When BaCaLa2Se4 (space group P2/m) is calculated with r2SCAN+rVV10, the closest La–Se contact distance is 3.00 angstrom, the closest Ca–Se contact distance is 3.04 angstrom and the closest Ba–Se contact distance is 3.16 angstrom. When La2SnSe (space group I41/amd) is calculated with r2SCAN+rVV10 (remark: metallic, and in good metals electrons carry most of the heat), the ratio of bulk modulus to shear modulus is 1.76, the longitudinal wave velocity is 4.09 km/s, the shear sound velocity is 2.32 km/s, the Debye sound velocity vD is 2.58 km/s, the TD is 242 K and the κ_min is 0.48 W m-1 K-1. When Ti4CoGa (space group P4/mcc) is calculated with r2SCAN meta-GGA, the ⟨q_Bader⟩(Ti) is 0.88 e, the ⟨q_Bader⟩(Co) is -2.06 e and the ⟨q_Bader⟩(Ga) is -1.48 e. We ran r2SCAN meta-GGA on La5Pd2Au5 (space group C2/m) and found that its elastic stiffness constant C46 is -5.3 GPa. We ran r2SCAN+rVV10 shifted to the HSE06 gap on Na2HgZnBr6 (space group R32) and found that its lowest photon energy with direct absorption coefficient α_dir ≥ 1 μm⁻¹ is 3.67 eV, its calculated E_onset − Eg is 0.01 eV, its lowest photon energy with direct absorption coefficient α_dir ≥ 10 μm⁻¹ is 4.02 eV, its direct absorption coefficient at 589 nm is 0.00 per μm and its ideal PCE at 0.5 μm absorber thickness (direct transitions only) is 0.6 %. When BiFeTaO6 (space group P42nm) is calculated with r2SCAN+U, the calculated bandgap energy is 0.0 eV. When Zr12In3Sb (space group Pmmm) is calculated with r2SCAN meta-GGA, the ρλ figure of merit along the worst transport axis is 23.7 ×10⁻¹⁶ Ω m² and the spin polarisation of the current is 10 %. When Ca3CuAu6Ge4 (space group Imm2) is calculated with r2SCAN meta-GGA, the elastic stiffness constant C44 is 36.4 GPa, the elastic stiffness constant C55 is 34.1 GPa and the elastic stiffness constant C66 is 17.6 GPa. When Zr6PdN (space group P-1) is calculated with r2SCAN meta-GGA, the heat of formation is -0.6 eV per atom. We ran r2SCAN meta-GGA on BaSr2CaRh (space group P4/mmm) and found that its calculated bandgap energy is 0.0 eV. When HfAgIn (space group Pmmn) is calculated with r2SCAN meta-GGA, the average interband ε₂ between 800 and 2500 nm is 26. When BaCuSb2 (space group Cmcm) is calculated with r2SCAN+rVV10, the real part of the dielectric constant at a wavelength of 633 nm is 3.0 and the dielectric loss factor ε″ at 633 nm wavelength is 11. When sodium manganate(VII) (NaMnO4) (space group P21/c) is calculated with r2SCAN meta-GGA, the elastic stiffness constant C11 is 30.7 GPa, the elastic stiffness constant C12 is 18.3 GPa, the elastic stiffness constant C13 is 15.7 GPa, the elastic stiffness constant C22 is 31.5 GPa, the elastic stiffness constant C23 is 14.8 GPa and the elastic stiffness constant C33 is 58.4 GPa. We ran r2SCAN meta-GGA on Sr3RhSn3 (space group C2/m) and found that its closest Rh–Sn contact distance is 2.68 angstrom, its shortest Sn–Sn bond length is 2.94 angstrom, its closest Sr–Sn contact distance is 3.32 angstrom and its closest Sr–Rh contact distance is 3.34 angstrom. When C4H13GaN2 (space group P-1) is calculated with r2SCAN+rVV10 shifted to the HSE06 gap, the lowest photon energy with direct absorption coefficient α_dir ≥ 1 μm⁻¹ is 5.57 eV, the calculated E_onset − Eg is 0.12 eV, the lowest photon energy with direct absorption coefficient α_dir ≥ 10 μm⁻¹ is 6.56 eV, the direct absorption coefficient at 589 nm is 0.00 per μm and the ideal PCE at 0.5 μm absorber thickness (direct transitions only) is 0.0 %. We ran r2SCAN+U on Li2MnF5 (space group C2/c) and found that its elastic stiffness constant C46 is -1.6 GPa. We ran r2SCAN meta-GGA on Nb3Co8Al (space group P3m1) and found that its spontaneous magnetization is 1.03 T and its Fermi-level spin polarization is -38 %. We ran r2SCAN meta-GGA on Sn2GeF6 (space group P-1) and found that its bulk modulus B0 is 15 GPa. We ran r2SCAN meta-GGA on Sr3Ca2Pd2 (space group C2/m) and found that its V/N is 34 Å3/atom. When Rh2In2Sn (space group P-3m1) is calculated with r2SCAN meta-GGA (remark: metallic, and in good metals electrons carry most of the heat), the Wiedemann–Franz electronic thermal conductivity at 300 K is 66 W m-1 K-1, the ratio of bulk modulus to shear modulus is 2.44, the longitudinal wave velocity is 4.66 km/s, the shear sound velocity is 2.40 km/s, the Debye sound velocity vD is 2.69 km/s, the TD is 299 K and the κ_min is 0.74 W m-1 K-1. When Mn2Al (space group I4/mmm) is calculated with r2SCAN meta-GGA, the unscreened Drude plasma energy is 4.06 eV, the minimum unscreened plasma energy over polarizations is 2.81 eV, the energy of the lowest-lying plasmon is 16.34 eV, the αs (opaque sample) is 45 %, the light transmittance τv of a 10 nm layer is 24 % and the hyperbolic bandwidth is 0.00 eV. We ran r2SCAN meta-GGA on Nb3Ru4Zn (space group P4/mmm) and found that its bulk modulus B0 is 245 GPa. When La5AuZn4 (space group P4/mmm) is calculated with r2SCAN meta-GGA, the free-carrier plasma frequency is 3.93 eV, the square root of the mean-square Fermi velocity is 4.19 ×10⁵ m/s, the figure of merit ρ0λ is 16.2 ×10⁻¹⁶ Ω m², the minimum plasma energy ħω_p is 3.30 eV, the largest principal plasma frequency is 4.21 eV and the ρ × λ (best axis) is 14.4 ×10⁻¹⁶ Ω m². When Np2AsON (space group P3m1) is calculated with r2SCAN meta-GGA, the spontaneous magnetization is 0.80 T and the Fermi-level spin polarization is 100 %. We ran r2SCAN+U on NiP2O7 (space group P21) and found that its V/N is 11 Å3/atom. When Zn2MnO3 (space group Cc) is calculated with r2SCAN+U, the shear modulus of elasticity is 34.4 GPa, the E is 95.4 GPa, the Poisson ratio is 0.39, the ρ is 5.26 g/cm3, the bulk modulus B is 139 GPa and the Ranganathan–Ostoja-Starzewski anisotropy index is 1.9. When BaSr2RuO6 (space group P21/c) is calculated with r2SCAN meta-GGA, the site-projected magnetic moment of Ru is 1.10 Bohr magnetons. We ran r2SCAN+rVV10 shifted to the HSE06 gap on C10H4I2O3 (space group P-1) and found that its long-wavelength index of refraction is 2.00, its ion-clamped dielectric constant is 3.99, its n at 589 nm is 2.10, its Δn(λ → ∞) is 0.495, its birefringence at 589 nm is 0.574 and its νd is 11. We ran r2SCAN meta-GGA on MnPt2Zn (space group I4/mmm) and found that its elastic stiffness constant C11 is 258 GPa, its elastic stiffness constant C12 is 149 GPa, its elastic stiffness constant C13 is 157 GPa, its elastic stiffness constant C33 is 238 GPa, its elastic stiffness constant C44 is 94.0 GPa and its elastic stiffness constant C66 is 106 GPa. When NaGa3O2F6 (space group P-3m1) is calculated with r2SCAN meta-GGA, the effective mass of holes in the a–b plane is 10 m0. We ran r2SCAN meta-GGA on Eu2GdSbO6 (space group I4/m) and found that its closest Sb–O contact distance is 1.98 angstrom, its closest Gd–O contact distance is 2.23 angstrom and its closest Eu–O contact distance is 2.60 angstrom. We ran r2SCAN meta-GGA on SrAu6Ge2 (space group P4/mmm) and found that its hyperbolic bandwidth is 0.00 eV and its average interband ε₂ between 800 and 2500 nm is 33.